Computed values

Crystal	Symmetry	System	Method	Result
Ba3CdF8	Pm	K substituting for Ba (site 1 of 3), 1 in 6	GGA-PBEsol	total spin magnetic moment of the cell 1 Bohr magnetons; highest spin magnetic moment among all atomic sites 0.166 Bohr magnetons
Hf6S10TeSe	-	2D sheet	HSE	ionisation energy 6.18 eV
MoSTe	R3m	sheet, 1 layer	r²SCAN+D3(BJ)	enthalpy of formation -0.52 eV atom⁻¹
tetragonal K2AlF5	P4/mmm	neutral K vacancy (VK), 32-atom host supercell	GGA-PBEsol	mean outward relaxation of the nearest neighbours around the defect 0.090 Å; maximum atomic displacement in the host lattice 0.228 Å